Simulation summary

| Compound | System | Functional | Remark | Result |
|---|---|---|---|---|
| GaAlAs2 (P-4m2) with Te on 6.25% of the As sites (1.4×10²¹ cm⁻³) | ordered alloy, periodic array of neutral dopants, at the undoped r2SCAN lattice, no spin-orbit coupling | TASK on r²SCAN geometries | not checked against measurements; the sampled k-points may miss some valleys | Fermi level above the conduction band edge 0.576 eV |
| Ge-substituted InN (P63mc, In-site dopant fraction 2.78%, dopant density 8.9×10²⁰ cm⁻³) | periodic array of neutral dopants, at the undoped r2SCAN lattice, no spin-orbit coupling | HSE06 on r²SCAN geometries | not checked against measurements | Fermi level above the conduction band edge (undoped host with as many electrons in jellium) 1.596 eV |
| substitutionally Br-doped HfS2 (P-3m1, 2.08% of S sites, 6.2×10²⁰ cm⁻³) | bulk layered crystal, periodic array of neutral dopants, at the undoped r2SCAN+rVV10 lattice, no spin-orbit coupling | r²SCAN on r²SCAN+rVV10 geometries | not checked against measurements | Fermi level above the conduction band edge (undoped host with as many electrons in rigid bands) 0.112 eV; density of states at the Fermi level (undoped host with as many electrons in rigid bands) 9.8e+21 per eV per cm³ |
| MgZnO2 (Pmc2₁) with 6.25% Nb substitution for Mg (1.3×10²¹ cm⁻³) | ordered alloy, periodic array of neutral dopants, at the undoped r2SCAN lattice, no spin-orbit coupling | HSE06 on r²SCAN geometries | not checked against measurements | Fermi level above the conduction band edge 1.119 eV |